Computed values

Nb5Si3H (#140)
functional: r2SCAN
net magnetization: 0.00 Bohr magnetons per atom

AuIrO4 (#14)
functional: r2SCAN
ρ: 10.86 g/cm³
energy relative to competing phases: 117 meV/atom
cohesive energy of the solid: 4.07 eV/atom
N(E_F): 0.52 per eV per atom

VO (#59)
functional: r2SCAN+U
ρ: 5.55 g/cm³
energy relative to competing phases: -13 meV/atom
experiment: VO (rock-salt, Fm-3m): density 5.758 g/cm³ (287 K)

CsSi (I41/acd)
functional: HSE06
computed E_g (direct): 1.77 eV

GaMoO4 (#12)
functional: r2SCAN
formation energy per atom: -2.09 eV/atom

TaCoSi2 (Immm)
functional: r2SCAN
net magnetization: 0.00 Bohr magnetons per atom

LiV4TlC42S8 (P3), double counting: fixed, bands: pbesol, kelvin: 600
functional: PBEsol+DMFT at 600 K with a fixed double counting, paramagnetic
band gap of the paramagnetic state from DMFT: 0.0 eV
DMFT mass renormalization: 1.54
γ per formula unit (DMFT): 42.0 mJ/(mol K²)
maximum persistent local magnetic moment along one axis in the paramagnetic state (DMFT): 0.49 μB
largest DMFT instantaneous on-site magnetic moment (z component): 1.84 μB

Si2Se3 (P1)
functional: r2SCAN+rVV10
net magnetization: 0.00 Bohr magnetons per atom

YRu2O5 (#62)
functional: r2SCAN
ρ: 6.95 g/cm³
cohesive energy of the solid: 5.81 eV/atom
N(E_F): 0.231 per eV per atom

CsCuCoF6 (#15)
functional: r2SCAN+U
bulk modulus K: 53 GPa

K2MnO4 (#62)
functional: r2SCAN+U
remark: the magnetic order is undecided
maximum local magnetic moment: 0.81 μB
volume magnetization μ_0M: 0.10 T
magnetic energy difference ΔE = E_other − E_FM (lowest-energy other order): 0.0 meV per magnetic atom

Nb3V2Te4 (#8), double counting: fixed, bands: r2scan, kelvin: 600
functional: r2SCAN+DMFT at 600 K with a fixed double counting, paramagnetic
band gap of the paramagnetic state from DMFT: 0.0 eV
maximum persistent local magnetic moment along one axis in the paramagnetic state (DMFT): 1.42 μB
largest DMFT instantaneous on-site magnetic moment (z component): 2.27 μB

RhSbSe (#31), no spin
functional: r2SCAN+rVV10
V/N: 20.6 A^3/atom

Ga2Te3 (Imm2)
functional: r2SCAN
formation energy per atom: -0.39 eV/atom
experiment: Ga2Te3 (F-43m): formation enthalpy -0.4125 eV/atom (298 K, calorimetry)

Hf2FeAs2 (P63/mmc)
functional: r2SCAN
V/N: 17.1 A^3/atom

BiW2O7 (#13)
functional: r2SCAN+U
remark: the magnetic order is undecided
net magnetization: 0.10 Bohr magnetons per atom

Sc2SbTe5 (#6)
functional: r2SCAN+rVV10
net magnetization: 0.00 Bohr magnetons per atom

Be19B2C9 (#160)
functional: r2SCANh
V/N: 6.7 A^3/atom

InGaS3 (#36)
functional: r2SCAN+rVV10
net magnetization: 0.00 Bohr magnetons per atom

YCo4Cu (#187)
functional: r2SCAN
maximum local magnetic moment: 1.78 μB
volume magnetization μ_0M: 0.83 T
absolute spin polarisation at the Fermi level: 65 %
magnetic energy difference ΔE = E_other − E_FM (lowest-energy other order): 59 meV per magnetic atom

SnGe2Sb (#164)
functional: r2SCAN+rVV10
ρ: 6.20 g/cm³
energy relative to competing phases: 39 meV/atom
cohesive energy of the solid: 3.56 eV/atom
N(E_F): 0.22 per eV per atom

LaSc2NbS6 (#12)
functional: r2SCAN+rVV10
V/N: 20.8 A^3/atom

NbV5Au2 (#115), (110) facet
functional: r2SCAN
E_surf: 2.49 J m-2

WPN3 (#160)
functional: r2SCAN+rVV10
computed E_gap: 0.00 eV

MgZn2Se3 (Cmc21)
functional: HSE06
computed E_gap: 2.88 eV

Ho4Ga2AlSi2 (#12)
functional: r2SCAN
ρ: 7.62 g/cm³
energy relative to competing phases: 47 meV/atom
N(E_F): 0.46 per eV per atom

BaSr2Pb2Sn4 (#12)
functional: r2SCAN+rVV10
formation energy per atom: -0.61 eV/atom

CoPd2Be3 (#164)
functional: r2SCAN
net magnetization: 0.00 Bohr magnetons per atom

Cr2Bi3 (#14)
functional: r2SCAN+rVV10
V/N: 26.1 A^3/atom

CrFe2P3 (#14)
functional: r2SCAN
V/N: 12.0 A^3/atom

Co3NiCu6 (#160), u: 6.7, double counting: fixed, bands: pbesol, kelvin: 600
functional: PBEsol+DMFT at 600 K with U = 6.7 eV and a fixed double counting, paramagnetic
band gap of the paramagnetic state from DMFT: 0.0 eV
DMFT mass renormalization: 2.11
γ per formula unit (DMFT): 89.0 mJ/(mol K²)
maximum persistent local magnetic moment along one axis in the paramagnetic state (DMFT): 0.93 μB
largest DMFT instantaneous on-site magnetic moment (z component): 1.64 μB

As (Cmce)
functional: r2SCAN+rVV10
shear modulus: 18 GPa
Young's modulus: 46 GPa
experiment: As (R-3m): Young's modulus 39.8 GPa